Calculated properties

Ba2Al9 (space group R-3c); r²SCAN; spin polarisation of the current, negative for the minority spin 0.00 %; lowest plasma frequency of any direction 2.95 eV; highest plasma frequency of any direction 4.67 eV; resistivity times mean free path 26.7 10⁻¹⁶ Ω m²; resistivity times mean free path, along the best axis 17.1 10⁻¹⁶ Ω m²; resistivity times mean free path, along the worst axis 37.1 10⁻¹⁶ Ω m²
GeAs2O5 (space group P21); r²SCAN; volume 16.8 Å³/atom
Yb₄Mg₂Sb₂S₃ (space group P3̄m1); r2SCAN+rVV10; calculated band gap 0.00 eV
(010)-oriented KLa₂CuMo₄O₁₆ surface (space group P1); r²SCAN (remark: may be polar); surface energy 0.58 J/m2